{"formula": "Rh3SbTe2", "sg": "P63/mmc, no. 194", "case": "(0001) slab", "xc": "r2SCAN+rVV10", "surface energy γ [J/m^2]": 0.22}
{"formula": "Ta5Zn intermetallic", "sg": "Cmmm, no. 65", "case": "(010) slab", "xc": "r2SCAN", "surface energy γ [J/m^2]": 2.52}
{"formula": "MgPt2Al2 intermetallic", "sg": "P-3m1, no. 164", "case": "(10-10) slab", "xc": "r2SCAN", "surface energy γ [J/m^2]": 1.31}
{"formula": "Na3La(O2)3", "sg": "P213", "case": "(100) surface", "xc": "r2SCAN", "remark": "may be polar", "surface energy γ [J/m^2]": 0.58}